First-principles data

(0001) surface of β-Si3N4 bearing 6.0 NH2 and 6.0 NH per square nanometer, band of the Si-N stretch of NH bonded to Hf and Si (2 modes per cell) at the reacting site after the step N-H* + Hf(NEtMe)4 → N-Hf(NEtMe)3* + HNEtMe, computational cell 1.5 nm² in area by DFT (PBEsol) (remark: not checked against measurements; the product may have lower forms; rough, from few k-points) → absolute IR intensity A per cell (E ∥ surface, both directions summed) 120 km/mol
otherwise H-covered Si(001)-2×1, band of the scissor of BH2 bonded to two Si (one mode per cell) at the reacting site after the step B2H6(g) → BH3* + BH3(g) (at the two atoms of one dimer (bare Si and bare Si)), 2.4 nm² cell by DFT (PBEsol) (remark: not checked against measurements; the product may have lower forms; rough, from few k-points) → absolute IR intensity A per cell (E ∥ surface, both directions summed) 2.5 km/mol
SiO2 (amorphous, surface OH: 4.1 nm⁻²), band of the bend of OH bonded to Si (the lower in wavenumber of 2 such; one mode per cell) at the reacting site before the step O-H* + O-Hf(NEtMe)3* → (O)2Hf(NEtMe)2* + HNEtMe (earlier: Hf(NEtMe)4 binds at O-H and loses NEtMe as HNEtMe), computational cell 1.5 nm² in area by DFT (PBEsol) (remark: not checked against measurements; one small patch, and a learned potential made the glass; rough, from few k-points) → absolute IR intensity A per cell (E ∥ surface, both directions summed) 480 km/mol
H-covered Ge(001)-2×1, band of the antisymmetric Ge-H stretch of GeH2 bonded to two Ge (2 modes per cell) at the reacting site before the step H* + H* → H2(g) (with both atoms from the first of two neighbouring top atoms that aren't dimerised (GeH-H and GeH-H); each site atom also has an outer H), 2.6 nm² cell by DFT (PBEsol) (remark: not checked against measurements) → infrared intensity I_⊥ (per cell, field perpendicular to the surface plane) 11 km/mol
hydroxylated α-Al2O3(1-102) with terminal and bridging OH densities of 4.1 and 4.1 nm⁻², band of the O-H stretch of OH bonded to Al (5 modes per cell), computational cell 1.2 nm² in area by DFT (PBEsol) (remark: not checked against measurements) → infrared intensity I_⊥ (per cell, field perpendicular to the surface plane) 80 km/mol